formula, symmetry, system, method, remark, result
PtAl, "P213, no. 198", "isolated 1.22 nm thick (100) slab, 10 atomic layers, Al/Pt termination on both surfaces, each cut 0.92 Å above the next Al/Pt layer, ordered O adlayer on the top surface at 4.2 atoms/nm², T = 300 K, transport along the higher-conductance in-plane <100> direction, projected onto atomic spheres", r2SCAN, -, relative contribution of adsorbed oxygen to the ballistic conductance 3.0 %; fraction of the ballistic conductance carried by layer 1 from the top (Al/Pt) 11.0 %; fraction of the ballistic conductance carried by layer 2 from the top (Al/Pt) 10.7 %; fraction of the ballistic conductance carried by layer 3 from the top (Al/Pt) 9.9 %; fraction of the ballistic conductance carried by layer 4 from the top (Al/Pt) 10.0 %; fraction of the ballistic conductance carried by layer 5 from the top (Al/Pt) 8.4 %
hafnon (HfSiO4), -, "V_{O}–Y_{Hf} complex, charge -1, atom: O with 1 Si at 1.61 Å, 1 Hf at 2.18 Å and 1 Y at 2.24 Å, 2.2 Å from the defect", r2SCAN ΔSCF, such values missed their lab check, "EB(O 1s) − EB(O 1s, perfect crystal) -0.66 eV; initial-state O 1s binding-energy shift with respect to the pristine crystal -0.71 eV; final-state contribution to the O 1s core-level shift relative to the perfect crystal 0.05 eV"
monoclinic ZrO2, "P21/c, no. 14", "Ga_{Zr}–Cl_{O} complex, charge -1, spin 1/2, on the O site with 3 Zr at a mean 2.09 Å, about C1 symmetry, nucleus: Zr with 7 O at 2.07 to 2.27 Å, 3.18 Å from the atom with the most spin", DD-PBE0 on HSE06 geometries, "hardly checked against measurements for such a metal; this charge is never the stable one; much of the isotropic part may be the PAW potential's error; the isotropic part is numerically unsure by about 3 MHz; the orbital term is left out, and may be large; the isotropic part lacks core polarization", isotropic component of the ⁹¹Zr hyperfine tensor 33.8 MHz
gas-phase ligand exchange between TaH(CH3)3Cl and AlH3 to form TaH2(CH3)3 and AlH2Cl, -, -, collision-limit rate theory on ωB97M-V//ωB97X-D3(BJ), "not checked against measurements; no saddle was found, and the real rate may be far lower; the pair may be trapped as a complex", decadic logarithm of an upper limit on the reaction rate constant in cm³ per molecule per second at 100 °C in the high-pressure limit -10.0; decadic logarithm of an upper limit on the reaction rate constant in cm³ per molecule per second at 200 °C in the high-pressure limit -9.7; decadic logarithm of an upper limit on the reaction rate constant in cm³ per molecule per second at 300 °C in the high-pressure limit -9.5; decadic logarithm of an upper limit on the reaction rate constant in cm³ per molecule per second at 400 °C in the high-pressure limit -9.4